{"formula": "Zr4Al3", "sg": "P6/mmm, No. 191", "xc": "GGA-PBEsol", "remark": "not checked against measurements", "ballistic conductance per area (across the (0001) plane) [×10¹⁵ S/m²]": 0.541, "ballistic conductance per area (across the (10-10) plane) [×10¹⁵ S/m²]": 0.390, "ballistic conductance per area (across the (11-20) plane) [×10¹⁵ S/m²]": 0.388, "ballistic conductance per area (across the (10-11) plane) [×10¹⁵ S/m²]": 0.528, "ballistic conductance per area (mean over all planes) [×10¹⁵ S/m²]": 0.486}
{"formula": "B19 AuCd", "xc": "HSE", "remark": "not checked against measurements", "ballistic conductance per area (across the (001) plane) [×10¹⁵ S/m²]": 0.761, "ballistic conductance per area (across the (100) plane) [×10¹⁵ S/m²]": 0.799, "ballistic conductance per area (across the (010) plane) [×10¹⁵ S/m²]": 0.807, "ballistic conductance per area (across the (110) plane) [×10¹⁵ S/m²]": 0.805, "ballistic conductance per area (across the (101) plane) [×10¹⁵ S/m²]": 0.797, "ballistic conductance per area (across the (011) plane) [×10¹⁵ S/m²]": 0.782}